Computed values

With r2SCAN meta-GGA, we obtain for cubic SnAuPdRh (space group F-43m, no. 216) a CIELAB lightness of 76, an a* of 2, a CIELAB b* (+ yellow, − blue) of 8 and a chroma C* of 8.
With r2SCAN meta-GGA, we obtain for Mg3Ni2Sn (space group Fd-3m) a main component V_zz of the EFG tensor at Mg of -1.54 ×10²¹ V/m², a quadrupole asymmetry parameter for magnesium of 0.15, an abs(C_Q) for Mg of 7.41 MHz, a highest Mg NQR frequency of 2.21 MHz, a main component V_zz of the EFG tensor at Ni of -2.11 ×10²¹ V/m² and a quadrupole asymmetry parameter for nickel of 0.00.
With HSE06 hybrid DFT, we obtain for monoclinic ZnNaO (space group C2/m, no. 12) a calculated E_g of 1.59 eV.
Calculations on TiMn2C (space group P4/nmm) with r2SCAN meta-GGA (remark: metallic, and in good metals electrons carry most of the heat) yield a ratio of bulk modulus to shear modulus of 1.12, a longitudinal sound velocity v_L of 6.95 km s⁻¹, a S-wave velocity V_S of 4.44 km s⁻¹, a mean sound velocity v_m of 4.87 km s⁻¹, a Debye temperature T_D of 632 K and a minimum lattice thermal conductivity κ_min of 1.7 W/(m·K).
With r²SCAN+rVV10, we obtain for tetragonal SnGaSe2 (space group I4/mcm, no. 140) (remark: metallic, and in good metals electrons carry most of the heat) a ratio of bulk modulus to shear modulus of 2.75, a longitudinal sound velocity v_L of 3.29 km s⁻¹, a S-wave velocity V_S of 1.63 km s⁻¹, a mean sound velocity v_m of 1.83 km s⁻¹, a Debye temperature T_D of 184 K and a minimum lattice thermal conductivity κ_min of 0.41 W/(m·K).
With r2SCAN meta-GGA, we obtain for HoBi2O4Br (space group P4/mmm) a m_h (∥ ab) of 1.1 m₀ and a c-axis hole effective mass of 0.87 m₀.
With r2SCAN meta-GGA, we obtain for ScCo4B (space group P6/mmm) a Sc-3d N(E_F) per eV per Sc atom of 0.52, a Co-3d N(E_F) per eV per Co atom of 1.12 and a B-2p N(E_F) per eV per B atom of 0.20.
With r2SCAN meta-GGA, we obtain for tetragonal Co3FeLa2Si4 (space group P-4m2, no. 115) a resistivity–mean free path product along the worst axis of 28.8 ×10⁻¹⁶ Ω m².
With r²SCAN+rVV10, we obtain for triclinic PdCl5 (space group P-1, no. 2) a max. atomic-sphere spin moment m_s of 0.52 μ_B.
With r2SCAN meta-GGA, we obtain for Sc5Al2 (space group R-3m) an average QTAIM charge of Sc of 0.89 e and an average QTAIM charge of Al of -2.23 e.
Calculations on Li3LaSb2 (space group P-3m1) with HSE06 hybrid DFT yield a calculated E_g of 0.44 eV.
With r2SCAN meta-GGA, we obtain for CoRu3 (space group P-6m2) a per-atom electron population of the occupied Co(3d) states of 7.7, a DOS-weighted average of E − E_F over occupied Co 3d states of -2.55 eV, a per-atom electron population of the occupied Ru(4d) states of 7.2 and a DOS-weighted average of E − E_F over occupied Ru 4d states of -3.30 eV.